Calculated properties

Q: What does r2SCAN with semicore states give for an O atom (bonded to 2 In and 1 Zn at 1.93 to 2.08 Å) in amorphous phase of InGaZnO4 (270 K/ps quench) (pristine, quenched model 6) (remark: such values missed their lab check; a learned potential made the glass)?
A: The quadrupole coupling C_Q of ¹⁷O is 4.89 MHz.